- loss of one H atom from adsorbed N$_2$H$_4$ to the Rh(111) surface, leaving NH$_2$NH* and H*, at a PF$_3$ precoverage of 3.0 per nm², simulation cell of 1.01 nm² in the surface plane: harmonic transition-state theory on RPBE//rev-vdW-DF2 log10 of the rate constant of the forward reaction in s⁻¹ at 200 °C 4.1, log10 of the rate constant of the forward reaction in s⁻¹ at 300 °C 5.7, log10 of the rate constant of the forward reaction in s⁻¹ at 400 °C 6.8, 300 °C reverse rate constant per site at unit coverages, log10(k/s⁻¹) 3.9
- adsorbed I atom on the Si-terminated (112) surface of tetragonal MoSi$_2$ carrying 1.8 preadsorbed C$_6$H$_6$ per nm², simulation cell of 1.65 nm² in the surface plane: optB88-vdW//rev-vdW-DF2 (remark: the same calculation in rev-vdW-DF2 missed its lab check on clean surfaces; an adsorbed state may be short-lived; the clean surface's cell may differ in width) ΔE$_{ads}$ relative to the clean surface (positive = weaker adsorption) 0.08 eV
- bond scission SiH$_2$I$_2$* → SiH$_2$I* + I* on the δ-Ni$_2$Si(100) slab (b < a < c) terminated in Ni and precovered with 22.9 Ni per nm², simulation cell of 1.05 nm² in the surface plane: RPBE//rev-vdW-DF2 (remark: the saddle is mainly another motion than the bond's breaking; it binds differently on the clean surface; further bonds break past the saddle) transition-state energy relative to that on the clean surface, both referenced to the gas phase 0.93 eV
- Si-doped AlAs (F-43m, 6.25% of Al sites substituted, 1.4×10²¹ cm⁻³), regularly spaced neutral dopants, constrained to the pristine r2SCAN cell, no SO coupling: TASK on r2SCAN geometries (remark: the same calculation in HSE06 missed its lab check; the Fermi level is uncertain) Fermi level with the valence band maximum set to zero 2.776 eV
- normal Al-Sn bond close to the amorphous Al$_2$O$_3$/SnO(001) interface, 0.7 Å into the SnO from interface 1, total charge 0, reaction: Al-Sn + HF → Al-F + H-Sn: r2SCAN+rVV10 (remark: one path at one site in one model; may include a change elsewhere in the stack; more than one step, with one saddle converged; the end differs between HSE06 and r2SCAN; not checked against measurements) reverse barrier 1.62 eV
- polar o-phase (Pca21) ZrO$_2$ (100) film with 6 layers of metal ions and vacuum on both sides, polar axis c, 1×2 cell, bare, 2 Dy for Zr and 1 O vacancy per 51 Å² cell, dopants in the middle layers: one-shot HSE06 on r2SCAN+rVV10 orbitals and geometries (remark: not checked against measurements; the doped film is only metastable; includes a rearrangement of a face) dopant solution energy per Dy atom, bixbyite Dy$_2$O$_3$ consumed and monoclinic ZrO$_2$ released 0.588 eV per Dy
- InGaZnO$_4$ in the amorphous phase, O atom (neighbours Ga at 1.94 Å (which has 5 O), Zn at 1.97 Å (4 O), In at 2.20 Å (5 O), In at 2.33 Å (4 O); 2.62 Å from the defect) at an O vacancy with one H 2.5 Å away (charge 0; as H on metal; the missing O was bonded to 2 In and 2 Zn; the metals nearest to the vacant site are In at 2.3 Å, Zn at 2.4 Å, Zn at 2.4 Å, In at 2.8 Å and Zn at 2.9 Å): LAK on r2SCAN geometries (remark: not checked against measurements; a learned potential made the glass; it may ionize in a larger cell; this form is never the stable one in HSE06) ¹⁷O Fermi contact term -97.0 MHz, smallest-magnitude principal component of the oxygen-17 hyperfine interaction -89.0 MHz, principal ¹⁷O hyperfine coupling constant of intermediate magnitude -90.0 MHz, ¹⁷O hyperfine tensor eigenvalue of greatest magnitude -112 MHz
- vacancy-compensated Pr-doped Pca2₁ Hf$_{0.5}$Zr$_{0.5}$O$_2$, Pr on 6.25% of cation sites and vacancies on 1.56% of O sites, all stresses relaxed to zero, one SQS model Hf$_{15}$Zr$_{15}$Pr$_2$O$_{63}$, homogeneous (not domain-wall) switching with polar and spacer layers swapped: HSE06 on r2SCAN+rVV10 geometries (remark: the band's highest image may be no saddle; another path to the same state is lower; 4f levels left out) theoretical E$_g$ (at the transition state) 4.96 eV
- a-In–Ga–Zn–O with cation ratio In:Ga:Zn = 5:1:3, O atom (bonded to 2 In, 1 Ga and 1 Zn; 2.46 Å from the defect) at an O vacancy with one H 3.0 Å away (charge -1; as H on metal; the missing O was bonded to 1 Ga and 2 Zn; the metals nearest to the vacant site are Ga at 1.6 Å, Zn at 1.7 Å, Zn at 2.0 Å, Zn at 3.0 Å and Zn at 3.2 Å): LAK on r2SCAN geometries (remark: such values missed their lab check; a learned potential made the glass; it may ionize in a larger cell; metals trap two of the electrons, and in HSE06 such forms are almost never as stable as charge +1; the sign means little, as η is near 1) electric quadrupole coupling constant C_Q of the O-17 nucleus -2.33 MHz
- diffusion of P along the Mo(110)–TiN(111) coincidence boundary, TiN being Ti-terminated, near-coincidence 14:13 cell, rotated through 0.8°, TiN layer under 0.2% and -2.7% in-plane strain: r2SCAN (remark: this method missed its lab check; an idealized interface) segregation energy relative to the most stable site in bulk Mo (negative = favourable) -0.90 eV
- bare W(110), C atom (in C2H6Ga; bonded to 3 H and Ga, and to W of the surface) of the adsorbed product of the step GaMe3 → GaMe2* + Me*, coverage 0.88 per nm²: RPBE ΔSCF on r2SCAN+rVV10 geometries (remark: not checked against measurements; the product may have lower forms) ΔBE(C 1s) vs. C bonded to 3 H and Ga in GaMe3(g) (adsorbate-free surface work function added) -1.41 eV
- ordered PbZr$_{0.5}$Ti$_{0.5}$O$_3$ (R3m, no. 160), rhodium substitutional on lead (Rh$_\text{Pb}$), Wyckoff 3a site, 9-fold coordinated by O, mean neighbour distance 2.77 Å: G₀W₀@r2SCAN + r2SCAN relaxation energies (remark: less sure for a partly filled d or f shell; a charge may not be stable; the host's gap is unsure; not converged with the cell's size; not checked against measurements) (1+/0) defect level above the top of the valence band 1.64 eV, (0/1-) defect level above the top of the valence band 1.80 eV
- amorphous indium-zinc oxide (1:2 In:Zn), Zn atom (bonded to 4 O; to 5 O without the defect; 2.59 Å from the defect) at interstitial H (charge -1; as a hydroxyl; nearest metals Zn at 2.5 Å, Zn at 2.6 Å, Zn at 2.7 Å, Zn at 2.8 Å and Zn at 2.9 Å): HSE06 on r2SCAN geometries (remark: such values missed their lab check; a learned potential made the glass; it may ionize in a larger cell; metals trap two of the electrons, and in HSE06 such forms are almost never as stable as charge +1; includes a lasting rearrangement of the glass) ⁶⁷Zn NQCC (C_Q) 22.4 MHz
- OH-terminated α-cristobalite SiO$_2$(101) with 4.9 single Si-OH groups per nm², band of the twist of CH2 bonded to C and Si (mixed with the rock of CH3 bonded to C; the lower in wavenumber of 2 such; one mode per cell) at the reacting site after the step O-H* + Si(nPr)(OMe)3 → O-Si(nPr)(OMe)2* + MeOH, lateral cell size 1.6 nm²: PBEsol (remark: not checked against measurements; the product may have lower forms) IR intensity per cell with the field normal to the surface 2.0 km/mol
- insertion reaction Si(CH$_3$)$_4$ + GeH$_2$ → CH$_3$GeH$_2$Si(CH$_3$)$_2$CH$_3$ in the gas phase: PW6B95-D3(BJ)//ωB97X-D3(BJ) ΔH$_{rxn}$ at 298 K -149.4 kJ mol⁻¹
- Ge on Ta's site in amorphous Ta50Si20N30, mean over sites: RPBE on r2SCAN geometries (remark: not checked against measurements; a learned potential made the glass; only 1 site gave a value; sites were chosen for an easy hop of the host's atom) vacancy-mechanism activation energy referenced to Ta self-diffusion, ΔE$_m$ − E$_b$ with E$_b$ positive for attraction -1.83 eV
- amorphous Ga-Zn oxide (Ga:Zn = 5:1), O atom (bonded to 2 Ga and 1 Zn; 3.46 Å from the defect) at an O vacancy holding two H (charge +2; as one H on metal and a hydroxyl; the missing O was bonded to 3 Ga; nearest metals Ga at 1.9 Å, Ga at 2.0 Å, Ga at 2.1 Å, Zn at 3.0 Å and Ga at 3.1 Å): r2SCAN (remark: such values missed their lab check; a learned potential made the glass) electric quadrupole coupling constant C_Q of the O-17 nucleus 5.54 MHz, electric-field-gradient (EFG) asymmetry η 0.36
- Mo(110)-(2×1) with 0.5 ML of O in threefold hollow sites, surface O atom (bonded to H and 2 Mo; donating an H bond to O; 0.5 Å above the adsorbate-free surface's top heavy atom) beside reacted BuPO3H2 (split into C4H10O3P (on Mo) and H (on O)), 0.55 nm⁻² coverage: PBEsol ΔSCF on r2SCAN+rVV10 geometries (remark: its lab check passed, but had no case like this; other products may be lower) BE(O 1s) relative to the Fermi edge with single-line experimental calibration 531.18 eV
- a-In–Ga–Zn–O with cation ratio In:Ga:Zn = 4:1:1, O atom (bonded to 4 In and 1 Zn; 3.19 Å from the defect) at an O vacancy holding one H (charge +1; as H on metal; the missing O was bonded to 4 In; nearest metals In at 2.1 Å, In at 2.2 Å, In at 2.3 Å, In at 2.8 Å and In at 3.8 Å): LAK on r2SCAN geometries (remark: such values missed their lab check; a learned potential made the glass; the sign means little, as η is near 1) electric quadrupole coupling constant C_Q of the O-17 nucleus 1.05 MHz
- 4H-carborundum, oxygen–scandium defect pair (O$_\text{C}$–Sc$_\text{Si}$), C_h–Si_k site pair, total magnetization 0 μ_B (q = +1) and 1 μ_B (q = 0): HISS + one-dimensional multiphonon theory with HSE06 coupling (remark: the carrier changes its orbital on the way; such values missed their lab check badly, and real capture can be far faster) direct MPE hole capture cross section at room temperature (initial charge 0) 4.7e-23 cm²
- amorphous Ga2O3, O atom (bonded to 3 Ga at 1.84 to 1.96 Å) (the higher in coupling of 2 such), defect-free, quenched sample 6: r2SCAN (remark: such values missed their lab check; a learned potential made the glass) electric quadrupole coupling constant C_Q of the O-17 nucleus 5.98 MHz, electric-field-gradient (EFG) asymmetry η 0.32
- vanadium disilicide (VSi$_2$) (P6$_2$22, no. 180), C40 crystal, shear plane (0001), shear direction [01$\bar{1}$0], cell otherwise free to relax: r2SCAN (remark: not checked against measurements) engineering shear strain γ$_m$ corresponding to the stress maximum 21 %
- a-In–Ga–Zn–O with cation ratio In:Ga:Zn = 1:1:4, Zn atom (bonded to 5 O; 2.65 Å from the defect) at interstitial H (charge +1; as a hydroxyl; nearest metals Zn at 2.4 Å, Zn at 2.4 Å, Zn at 2.5 Å, Zn at 2.7 Å and In at 2.7 Å): r2SCAN (remark: such values missed their lab check; a learned potential made the glass; the sign means little, as η is near 1) ⁶⁷Zn NQCC (C_Q) 8.9 MHz, electric-field-gradient (EFG) asymmetry η 0.95
- gallium mononitride (GaN) (P6$_3$mc, no. 186), nitrogen recoil atom, WZ, 4 bonds to Ga, 192-atom cell, 0 K, knock-on ≈3° off [11$\bar{2}$0], 38° from head-on with a bonded atom, impact parameter b = 0.2 Å to N 3.2 Å ahead, E$_{PKA}$ = 15.7 eV, single run: RPBE on r2SCAN geometries (remark: not checked against measurements) trajectory maximum of E$_{pot}$ − E$_{pot}$(perfect crystal) 12.43 eV
- Ca and Nb co-doped wurtzite GaN (25% and 12.5% of cation sites, respectively), 0 GPa, one Ga$_{30}$Ca$_{12}$Nb$_6$N$_{48}$ quasirandom supercell, lowest of the unconstrained ferroelectric switching paths found, 48 formula units: HSE06 on r2SCAN+rVV10 geometries theoretical E$_g$ (at the transition state) 2.28 eV
- gas-phase ligand exchange via proton transfer Al(CH$_3$)$_2$Cl + HN(CH$_3$)$_2$ → Al(N(CH$_3$)$_2$)(CH$_3$)Cl + CH$_4$: ωB97X-D3(BJ) entropy of reaction at 298 K and 1 bar -38.4 J/(mol K), ZPE correction to ΔH$_{rxn}$ -0.9 kJ mol⁻¹
- diamond cubic elemental silicon, indium–iron defect pair (In$_\text{Si}$–Fe$_\text{i}$), total magnetic moment 4 μB for q = +1 and 3 μB for q = 0: HISS (remark: such values missed their lab check) vertical transition energy for radiative electron capture, initial charge state +1 1.08 eV, E$_{opt}$ (vertical), electron photoionization to the conduction band from charge 0 1.24 eV, vertical emission energy for radiative hole capture at charge state 0 0.18 eV, vertical photoionisation energy for hole release from charge state +1 0.35 eV
- amorphous indium-gallium oxide (1:1 In:Ga), O atom (bonded to 3 In and 1 Ga at 1.90 to 2.38 Å), quenched sample no. 8, free of defects: r2SCAN (remark: such values missed their lab check; a learned potential made the glass) electric quadrupole coupling constant C_Q of the O-17 nucleus -3.90 MHz, electric-field-gradient (EFG) asymmetry η 0.75
- (001)-oriented polar orthorhombic Hf$_{0.5}$Zr$_{0.5}$O$_2$ (space group Pca2_1) between short-circuited (110)-oriented tungsten electrodes, 8 cation planes thick, ordered alloy, bcc W strained to fit the film, abrupt single-domain model, polarization counted from cubic fluorite, with V in place of all the outermost cations and 1/2 O added for each outermost cation at its top interface, polarized toward the top interface: r2SCAN+rVV10 (remark: not checked against measurements; sensitive to spin) change in electron barrier height at the top interface relative to the stoichiometric interface 0.50 eV
- amorphous gallium-zinc oxide (1:2 Ga:Zn), Zn atom (bonded to 4 O at 1.85 to 2.09 Å), quenched sample no. 5, free of defects: HSE06 on r2SCAN geometries (remark: such values missed their lab check; a learned potential made the glass) ⁶⁷Zn NQCC (C_Q) 27.8 MHz
- SiH$_3$SiH$_2$ adsorbed on Ir(111) precovered with hexafluoroacetylacetonate at 1.9 per nm², 1.61 nm² cell, hfac: hexafluoroacetylacetonate: optB88-vdW//rev-vdW-DF2 (remark: the same calculation in rev-vdW-DF2 missed its lab check on clean surfaces; an adsorbed state may be short-lived; only a state on top of the layer, and a chemisorbed one may have been missed) formation energy relative to SiH$_4$(g) and H$_2$(g) 1.40 eV
- ZrSiO4 (I41/amd), Al on Si's site next to a vacancy of O, charge 0, spin 1/2, about Cs symmetry, nucleus: O with 1 Si at 1.63 Å and 2 Zr at 2.07 to 2.28 Å, 5.51 Å from the atom with the most spin: HSE06 ¹⁷O Fermi contact term -11.0 MHz, axial component of the ¹⁷O hyperfine tensor, (A∥ − A$_{iso}$)/2 -0.86 MHz, ¹⁷O NQCC -2.99 MHz, EFG asymmetry (V$_{xx}$ − V$_{yy}$)/V$_{zz}$ 0.74, atomic spin population (Voronoi partitioning) 0.006 electrons, s-projected spin magnetization within the atom's PAW sphere 0.001 electrons